First-principles data

ordered Mo<sub>0.5</sub>W<sub>0.5</sub>Co<sub>2</sub>Ni (Cmmm) ((010) plane strained biaxially by -1.2%) was studied in PBEsol, where its density of states N(E) averaged over approximately E<sub>F</sub> ± 0.2 eV equals 1.188 states/eV per atom, its strain energy equals 3.965 meV atom⁻¹ and its avg. in-plane stress (+ = tension) equals -4.817 GPa.
α-AgGaO2 (R-3m) was studied in HSE06, where its electron band mass equals 0.35 m0.